gaseous Si(OMe)3(Me-amd)⁺, doublet, cation of: (N,N'-dimethylacetamidinato)trimethoxysilane; ωB97X-D3(BJ); Hirshfeld spin population on the N,N'-dimethylacetamidinato ligand: 0.99